First-principles data

Sn6H16O4P2 [P-1, No. 2], (100) biaxial strain, ε = -0.75% / HSE06+D3 / calculated band-gap energy: 3.69 eV
tetragonal zircon BiVO4 [I41/amd, No. 141] / LAK / calculated direct band gap: 3.200 eV
MgMn2Hg2Te5 [Cm, No. 8], ferromagnetic (010) sheets with alternating magnetization / BEEF-vdW (remark: doubtful: it includes the strain energy of another functional's geometry) / total energy relative to the ferromagnetically initialized calculation: -43.98 meV per Mn atom
Sn2Sb2Te3S2 [Cm, No. 8], (100) biaxial strain, ε = -3% / DFT (LDA) (remark: doubtful) / E(ε) − E(0): 20.08 meV per atom
Cu4PbSiS4Se2 [Cm], -3.6% biaxial strain in the (001) plane, other dimensions held / DFT-r2SCAN / mean nearest-neighbour distance: 2.225 Å / shortest S nearest-neighbour distance: 2.125 Å / distance from sulfur to the furthest atom in its first coordination sphere: 2.290 Å
Nb3CoNi2Si3 [P3m1, No. 156] / DFT (LDA) (remark: doubtful: the average over energy may be far from the value at the Fermi level itself, and can even change the other way) / DOS near EF (about ±0.2 eV): 0.513 states/eV per atom
C6H2F4 [P21/c, No. 14], under an applied pressure of 8 GPa / DD-RSH-CAM / calculated band-gap energy: 6.41 eV
PbH3BrClF [Pnma, No. 62], under an applied pressure of 1 GPa / r2SCAN+D3(BJ) / lowest Γ-point phonon frequency excluding acoustic modes (imaginary reported as negative): 16.54 cm⁻¹